Simulation summary

[HSE06] vacant C site near the SiO2/4H-SiC interface, SiO2 on both polar faces, depth 3.1 Å in 4H-SiC from interface 2, C-face (000-1) 4H-SiC/SiO2, 4-fold Si-coordinated site (remark: one site in one model; this method missed its lab check): isotropic Si-29 hyperfine coupling of the atom with the most spin (charge state -1) = -365.9 MHz